Calculated properties

Calculations on CF3COOH adsorbate on a fluorinated α-Al2O3(0001) slab, 15.3 bridging F atoms/nm² (undissociated, 0.73 molecules/nm²) with r2SCAN+rVV10 yield an E_def,surf of 0.01 eV, an adsorbate distortion energy of 0.01 eV, an E_int between the deformed adsorbate and surface of -0.38 eV and a nonlocal dispersion component of E_ads of -0.24 eV.

Calculations on RuCp2 adsorbed on bare Al(111) (undissociated, 0.91 molecules/nm²) with r2SCAN+rVV10 yield an E_def,surf of 0.00 eV, an adsorbate distortion energy of 0.00 eV, an E_int between the deformed adsorbate and surface of -0.52 eV and a nonlocal dispersion component of E_ads of -0.34 eV.

Calculations on C2H4 on Si(100)-(2×1) bearing an OH–H pair on every dimer in the same-side (non-alternating) arrangement along the row (undissociated, 0.85 molecules/nm²) with r2SCAN+rVV10 (remark: at best metastable, as a reacted form is lower in r2SCAN+rVV10) yield an E_def,surf of 0.03 eV, an adsorbate distortion energy of 0.00 eV, an E_int between the deformed adsorbate and surface of -0.34 eV, a nonlocal dispersion component of E_ads of -0.12 eV, a change in zero-point energy upon adsorption of 0.04 eV and a highest harmonic wavenumber of the adsorbate of 3224 cm^-1.

With r2SCAN+rVV10, we obtain for hexafluoroacetylacetone (enol) adsorbed on bare RuAl(110) (coverage 1.00 per nm², intact) an E_def,surf of 0.25 eV, an adsorbate distortion energy of 3.21 eV, an E_int between the deformed adsorbate and surface of -5.97 eV and a nonlocal dispersion component of E_ads of -0.74 eV.